orthorhombic Lu₃B₂C₃ in #63 was studied in r2SCAN, where its volumetric mass density equals 9.51 g/cm³, its decomposition energy ΔEd (compound minus competing phases) equals 6 meV/atom, its atomisation energy per atom equals 6.67 eV per atom and its density of states at the Fermi energy equals 0.21 per eV per atom.

Within r2SCAN, hexagonal LuCo₂ intermetallic in #194 is found to have a volumetric mass density of 10.97 g/cm³, a decomposition energy ΔEd (compound minus competing phases) of -21 meV/atom, an atomisation energy per atom of 4.79 eV per atom and a density of states at the Fermi energy of 0.72 per eV per atom.

cubic NaBaAlH₆ (sodium barium aluminum hydride) in #216 was studied in r2SCAN, where its volumetric mass density equals 2.61 g/cm³, its decomposition energy ΔEd (compound minus competing phases) equals 38 meV/atom and its atomisation energy per atom equals 2.68 eV per atom.

Within r2SCAN, zircon-type CrYO₄ is found to have a volumetric mass density of 4.31 g/cm³, a decomposition energy ΔEd (compound minus competing phases) of -14 meV/atom, an atomisation energy per atom of 6.00 eV per atom and a density of states at the Fermi energy of 0.52 per eV per atom.

tetragonal Tl₃Zr₂Ge₂Te₂ in #139 was studied in r2SCAN, where its volumetric mass density equals 8.73 g/cm³, its atomisation energy per atom equals 3.90 eV per atom and its density of states at the Fermi energy equals 0.38 per eV per atom.

monoclinic KBa₂Te₃ (potassium barium telluride) in #12 was studied in r²SCAN+rVV10, where its volumetric mass density equals 4.66 g/cm³, its decomposition energy ΔEd (compound minus competing phases) equals 35 meV/atom and its atomisation energy per atom equals 3.86 eV per atom.

Sr2Ir2GeAs in P21 was studied in r2SCAN, where its volumetric mass density equals 8.28 g/cm³, its decomposition energy ΔEd (compound minus competing phases) equals 80 meV/atom, its atomisation energy per atom equals 4.87 eV per atom and its density of states at the Fermi energy equals 0.54 per eV per atom.

monoclinic Sn₁₆ICl₈F₅₅ in #6 was studied in r²SCAN+rVV10, where its volumetric mass density equals 4.12 g/cm³, its decomposition energy ΔEd (compound minus competing phases) equals 22 meV/atom and its atomisation energy per atom equals 3.89 eV per atom.

RbVF6 in Fm-3m was studied in r2SCAN, where its volumetric mass density equals 2.14 g/cm³, its decomposition energy ΔEd (compound minus competing phases) equals 39 meV/atom and its atomisation energy per atom equals 4.40 eV per atom.

Within PBE, trigonal TiKIO₆ in #149 is found to have a volumetric mass density of 3.59 g/cm³, a decomposition energy ΔEd (compound minus competing phases) of 26 meV/atom and an atomisation energy per atom of 4.42 eV per atom.

tetragonal ordered Hf₀.₅Ti₀.₅RhSb in #122 was studied in r2SCAN, where its volumetric mass density equals 9.47 g/cm³, its decomposition energy ΔEd (compound minus competing phases) equals 8 meV/atom and its atomisation energy per atom equals 5.49 eV per atom.

Within r2SCAN, monoclinic InLiSi₂O₆ in #9 is found to have a volumetric mass density of 2.33 g/cm³, a decomposition energy ΔEd (compound minus competing phases) of 125 meV/atom and an atomisation energy per atom of 5.57 eV per atom.

Within r²SCAN+U, monoclinic CuMn₂Cl₆ (copper manganese chloride) in #12 is found to have a volumetric mass density of 3.36 g/cm³, a decomposition energy ΔEd (compound minus competing phases) of 67 meV/atom and a density of states at the Fermi energy of 0.04 per eV per atom.

Within r2SCAN, tetragonal BaPtC₄N₄ in #123 is found to have a volumetric mass density of 3.39 g/cm³, a decomposition energy ΔEd (compound minus competing phases) of 106 meV/atom and an atomisation energy per atom of 6.01 eV per atom.

LaNiAl2 in Cmmm was studied in r2SCAN, where its volumetric mass density equals 5.12 g/cm³, its decomposition energy ΔEd (compound minus competing phases) equals 73 meV/atom, its atomisation energy per atom equals 4.48 eV per atom and its density of states at the Fermi energy equals 0.71 per eV per atom.

tetragonal Ca₅Ge₃H in #140 was studied in r2SCAN, where its volumetric mass density equals 3.24 g/cm³, its decomposition energy ΔEd (compound minus competing phases) equals -13 meV/atom, its atomisation energy per atom equals 3.45 eV per atom and its density of states at the Fermi energy equals 0.45 per eV per atom.

Within HSEsol, BaAg2As4 in I4/mmm is found to have a volumetric mass density of 6.09 g/cm³ and a decomposition energy ΔEd (compound minus competing phases) of 160 meV/atom.

LiAgF6 in R-3 was studied in r2SCAN, where its volumetric mass density equals 4.00 g/cm³, its decomposition energy ΔEd (compound minus competing phases) equals -13 meV/atom and its atomisation energy per atom equals 2.66 eV per atom.

Within PBE, rhombohedral Se in #166 is found to have a volumetric mass density of 4.86 g/cm³, a decomposition energy ΔEd (compound minus competing phases) of 173 meV/atom and an atomisation energy per atom of 2.46 eV per atom. In the lab, Se (P3121) shows a cohesive energy of 56.7 kcal/mol. In the lab, Se (hexagonal (metallic), P3121) shows a density of 4.79 g/cm³.

rhombohedral Ni₂CdTeO₆ in #146 was studied in r²SCAN+U, where its volumetric mass density equals 6.66 g/cm³ and its decomposition energy ΔEd (compound minus competing phases) equals 8 meV/atom.

Within r²SCAN+rVV10, tetragonal K₄Mn₂SnAs₄ (potassium manganese tin arsenide) in #121 is found to have a volumetric mass density of 3.70 g/cm³ and an atomisation energy per atom of 2.92 eV per atom.

Within r²SCAN+U, K3NiF6 in P4/m is found to have a volumetric mass density of 3.04 g/cm³ and a decomposition energy ΔEd (compound minus competing phases) of 16 meV/atom.

orthorhombic V₂W₁₅P₃ (vanadium tungsten phosphide) in #38 was studied in r2SCAN, where its volumetric mass density equals 16.09 g/cm³, its decomposition energy ΔEd (compound minus competing phases) equals 39 meV/atom, its atomisation energy per atom equals 7.14 eV per atom and its density of states at the Fermi energy equals 0.42 per eV per atom.

Cs2SbAs2 in Fmmm was studied in r2SCAN, where its volumetric mass density equals 4.09 g/cm³, its decomposition energy ΔEd (compound minus competing phases) equals 12 meV/atom and its atomisation energy per atom equals 2.49 eV per atom.

ZnMn2MoO6 in R3 was studied in r²SCAN+U, where its volumetric mass density equals 5.43 g/cm³.

Within r²SCAN+U, monoclinic Fe₄Ta₂O₉ (iron tantalum oxide) in #5 is found to have a volumetric mass density of 7.14 g/cm³ and a decomposition energy ΔEd (compound minus competing phases) of 4 meV/atom.

cubic Cs₂KCoF₆ (cesium potassium cobalt fluoride) in #225 was studied in r2SCAN, where its volumetric mass density equals 4.54 g/cm³, its decomposition energy ΔEd (compound minus competing phases) equals -46 meV/atom and its atomisation energy per atom equals 4.01 eV per atom.

Within PBE, AlB2-type MnB₂ in #191 is found to have a volumetric mass density of 5.54 g/cm³, a decomposition energy ΔEd (compound minus competing phases) of 72 meV/atom, an atomisation energy per atom of 5.77 eV per atom and a density of states at the Fermi energy of 0.17 per eV per atom. In experiments on it, the density is 5.3 g/cm³ (hexagonal, 298 K).

Within PBE, TiTa4O5 in C2/m is found to have a volumetric mass density of 11.99 g/cm³, a decomposition energy ΔEd (compound minus competing phases) of 326 meV/atom, an atomisation energy per atom of 7.16 eV per atom and a density of states at the Fermi energy of 0.29 per eV per atom.

Within r2SCAN, orthorhombic BaAuAlSi₂ (barium gold aluminum silicide) in #44 is found to have a volumetric mass density of 6.54 g/cm³, a decomposition energy ΔEd (compound minus competing phases) of 99 meV/atom and a density of states at the Fermi energy of 0.28 per eV per atom.

Within r2SCAN, hexagonal SrPd₃Al₂ intermetallic in #191 is found to have a volumetric mass density of 6.91 g/cm³, a decomposition energy ΔEd (compound minus competing phases) of -26 meV/atom, an atomisation energy per atom of 4.40 eV per atom and a density of states at the Fermi energy of 0.22 per eV per atom.

orthorhombic TaTlB₂O₆ in #31 was studied in r2SCAN, where its volumetric mass density equals 6.01 g/cm³, its decomposition energy ΔEd (compound minus competing phases) equals 1 meV/atom and its atomisation energy per atom equals 6.50 eV per atom.